{"compound": "aqueous oxidation of the Si-Si bond of SiH-Si at a corner of a ten-atom cage cut from silicon and capped with H, as on a (111) face (a cluster model of silicon) by H2O2 with F⁻", "system": "+3 explicit H2O, [preassociated etchant] = 1 M, stepwise oxidation", "method": "ωB97M-V/C-PCM//B3LYP-D4", "remark": "this method missed its lab check", "G_rel of the reactant complex (RC) at 25 °C, with the infinitely separated reactants set to zero [kJ mol⁻¹]": 35.6, "Gibbs free energy of the first transition state (Si-O bond formation and 2 H transfers) relative to the separated reactants at 25 °C [kJ mol⁻¹]": 76.9, "intermediate Gibbs free energy w.r.t. reactants at infinite separation (unbroken bond, 25 °C) [kJ mol⁻¹]": 65.9, "ΔG‡ of TS2 measured from the separated reactants at 25 °C (Si–O formation with Si–Si and O–O scission and 4 H transfers) [kJ mol⁻¹]": 100.2, "G(product complex) − G(separated reactants) at 25 °C [kJ mol⁻¹]": -426.4}
{"compound": "Mo(110) with no preadsorbed species", "system": "band of the antisymmetric deformation of CH3 bonded to C (the higher in wavenumber of 2 such; 2 modes per cell) at the reacting site after the step ZnEt2 → ZnEt* + Et*, supercell cross-section 1.1 nm²", "method": "rev-vdW-DF2", "remark": "not checked against measurements; the product may have lower forms", "IR band intensity per simulation cell (electric field along the surface normal) [km/mol]": 0.7}
{"compound": "cobalt (Co)", "space_group": "Fm-3m", "system": "B-steps, running along a close-packed direction with triangular microfacets, on the (111) surface, non-reconstructed (221) vicinal slab, 1 ML step height, 7.1 Å terrace width", "method": "GGA-PBEsol", "remark": "the same calculation in r2SCAN+rVV10 missed its lab check", "ledge formation energy per edge repeat unit [meV]": 466, "step energy per unit length [meV/Å]": 190.4}
{"compound": "hydroxylated hexagonal La2O3(0001) with a surface OH concentration of 10.0 × 10¹⁴ cm⁻²", "system": "surface O atom (bonded to 3 La, and to Al of the adsorbate; 0.8 Å below the adsorbate-free surface's top heavy atom) beside the adsorbed product of the step O-AlMe2* + H2O → O-AlMe(OH)* + CH4 (earlier: AlMe3 monomer binds at O-H and loses Me as CH4), adsorbed at a surface density of 0.83 × 10¹⁴ per cm²", "method": "r²SCAN+rVV10", "remark": "one of several forms of this termination; the surface is metastable, as it has a lower form; the product may have lower forms", "smallest bond length d(O–La) [Å]": 2.48, "d_max(O–La) [Å]": 2.59, "substrate–adsorbate bond distance d(O–Al) [Å]": 1.76}
{"compound": "reactant-complex minimum on the gas-phase potential energy surface for the protolysis TaBr5 + CH3CH(CH3)OH → Ta(CH3CH(CH3)O)Br4 + HBr", "system": "total electron spin 0", "method": "PW6B95-D3(BJ)//ωB97X-D3(BJ)", "remark": "not checked against measurements", "H − H(separated reactants) at 298 K [kJ mol⁻¹]": -92.4}
{"compound": "HfO2:(Y,Ta) in the polar Pca2₁ phase, on 6.25% and 6.25% of cation sites respectively", "system": "(001) film, ε_xx = ε_yy = +2%, single SQS cell (Hf28Y2Ta2O64), lowest unconstrained switching pathway found, 32 f.u. switched", "method": "LDA", "remark": "not checked against measurements; the path passes a structure below both polar states; its saddle is one of uniform reversal", "polarization switching barrier [meV per formula unit]": 21.4}
{"compound": "cobalt aluminide (CoAl)", "space_group": "Pm-3m", "system": "[221] tensile deformation with full transverse and shear relaxation", "method": "r²SCAN", "small-strain Young's modulus [GPa]": 372}
{"compound": "the reaction NH3* → NH2* + H* on Ru(0001) precovered with 1.9 Me-amd per nm²", "system": "1.59 nm² cell, Me-amd: N,N'-dimethylacetamidinate", "method": "rev-vdW-DF2", "remark": "this method missed its lab check on clean surfaces' barriers; the clean surface's cell may differ in width", "difference in gas-referenced transition-state energy between the covered and clean surfaces (covered − clean) [eV]": 0.27}
{"compound": "germanium (Ge)", "system": "C–In defect pair (C_Ge–In_Ge), at the measured lattice, charge -1, atom: C with 3 Ge at 2.05 to 2.06 Å and 1 In at 2.27 Å, part of the defect", "method": "HSE06 ΔSCF on r²SCAN geometries", "remark": "such values missed their lab check; one k-point can split like atoms by about 0.3 eV", "C 1s core-level binding energy shift relative to substitutional C on the Ge site in charge state 0 [eV]": -0.76}
{"compound": "one Re atom on free-standing monolayer h-BN with a Stone-Wales defect", "method": "r²SCAN+rVV10", "remark": "this method missed its lab check", "transition-state energy relative to the isolated atom, for passage through the sheet [eV]": 0.20, "energy relative to bulk Re at the transition state for passing through [eV]": 8.16, "ΔE_TS for passing through the sheet (ref. adatom on pristine sheet) [eV]": 0.42}
{"compound": "zinc(II) oxide (ZnO)", "system": "Cu–Na defect pair (Cu_Zn–Na_Zn), charge 0, Cs symmetry, atom: the defect's Na, with 4 O as neighbours", "method": "RPBE at r²SCAN's lattice", "highest single-atom vibrational wavenumber with all other atoms frozen [cm-1]": 295}
{"compound": "wurtzite AlN", "space_group": "P63mc", "system": "Ga on Al's site next to S on N's site, charge 0, spin 1/2, about Cs symmetry, nucleus: Al with 4 N at 1.86 to 1.91 Å, 3.31 Å from the atom with the most spin", "method": "r²SCAN on HSE06 geometries", "²⁷Al quadrupolar coupling constant [MHz]": -2.95, "∫(ρ↑ − ρ↓) dV over the atom's Voronoi cell [electrons]": 0.012}